{"compound": "monoclinic K2Ti5Te8", "space_group": "No. 6", "method": "r²SCAN", "volume [Å³/atom]": 28.2}